crystal, system, theory, remark, U_eff (q = +1) [eV], U_eff (q = 0) [eV], U_eff (q = -1) [eV]
a C vacancy near the interface of SiO2 on the polar faces of 4H-SiC (model 3), "3.8 Å into the 4H-SiC from interface 1, the Si face, (0001), of 4H-SiC against SiO2, at a site bonded to 4 Si", HISS, one site in one model; the same calculation in HSE06 missed its lab check, 0.17, 1.33, 0.04